First-principles data

With r2SCAN, we obtain for F on O's site in amorphous InGaZnO4 of low density (5.24 g/cm³) (charge -1, as a fluoride ion, with two electrons trapped near it, with F bonded to Zn at 2.05 Å, Zn at 2.15 Å, In at 2.30 Å) (remark: a learned potential made the glass; in a larger cell the conduction band may take its electrons; the ion has left its site, so it's more like an interstitial near a neutral vacancy) a wavenumber of the highest harmonic normal mode of the defect in a frozen host of 356 cm⁻¹ and a net Bader charge of that fluorine atom of -0.80 e.